DFT results

With DFT-r2SCAN, we obtain for the RbPt₄Sn₁₂ (100) surface (Im-3) a surface energy of 0.7 J/m².
Calculations on SrHgBr₄ (I4₁/a) with DFT-r2SCAN yield a ρ of 5.15 g/cm³, an E_compound − E_competing phases of 23 meV per atom and an atomization energy per atom of 2.73 eV atom⁻¹.
With DFT-HSE06, we obtain for LuBiO3 (R3c) a calculated VBM–CBM gap of 4.2 eV.
With DFT-r2SCAN, we obtain for rhombohedral BaTiO₃ a G of 52 GPa and a modulus of elasticity of 137 GPa. Measurements on BaTiO3 (P4mm) find a shear modulus of 37 GPa (298 K) and a Young's modulus of 110 GPa (298 K, poled ceramic).
With DFT-r2SCAN, we obtain for La₂B₈O₁₅ (P2/c) an E_form of -2.9 eV atom⁻¹.
Calculations on Ca₂Zn₃Al₆ (P-62m) with DFT-r2SCAN yield an incompressibility of 66 GPa.
Calculations on BaIr₂Ga₂ (P4/nmm) with DFT-r2SCAN yield an E_form of -0.5 eV atom⁻¹.
Calculations on PtGa (P213) with DFT-r2SCAN yield a magnetic moment per atom of 0.0 Bohr magnetons per atom.